Computed values

Calculations on the reaction Ru(EtCp)(dmpd)* → Ru(CH3C(CH)CHC(CH2)CH3)(EtCp)* + H* on Ru(0001) precovered with 3.8 NH per nm² (1.59 nm² cell, dmpd: 2,4-dimethylpentadienyl) with harmonic transition-state theory on optB88-vdW//rev-vdW-DF2 (remark: the same calculation in rev-vdW-DF2 missed its lab check on clean surfaces' barriers; may be too fast, as any rise to the separated fragments isn't counted) yield a log10 of the forward rate constant in s⁻¹ (200 °C) of 6.0, a log10 of the forward rate constant in s⁻¹ (300 °C) of 7.2 and a log10 of the forward rate constant in s⁻¹ (400 °C) of 8.0.
Calculations on the reaction Mo(N(CH3)2)4* → Mo(N(CH3)2)3* + N(CH3)2* on Mo(110) with harmonic transition-state theory on r2SCAN+rVV10//rev-vdW-DF2 (remark: the same calculation in rev-vdW-DF2 missed its lab check on barriers) yield a log10 of the forward rate constant in s⁻¹ (200 °C) of 12.4, a log10 of the forward rate constant in s⁻¹ (300 °C) of 12.5, a log10 of the forward rate constant in s⁻¹ (400 °C) of 12.5, a log10 of the backward rate constant in s⁻¹ (300 °C, per site at unit coverages) of -2.5 and a log10 of the reaction probability per collision from the gas (300 °C) of 0.0.
Calculations on *SiHCl3 → *SiCl3 + *H over Rh(211) with harmonic transition-state theory on rev-vdW-DF2 (remark: this method missed its lab check on barriers; it probably has a faster way to split; further bonds break past the saddle) yield a log10 of the forward rate constant in s⁻¹ (200 °C) of 12.5, a log10 of the forward rate constant in s⁻¹ (300 °C) of 12.6, a log10 of the forward rate constant in s⁻¹ (400 °C) of 12.6, a log10 of the backward rate constant in s⁻¹ (300 °C, per site at unit coverages) of -3.1 and a log10 of the reaction probability per collision from the gas (300 °C) of 0.0.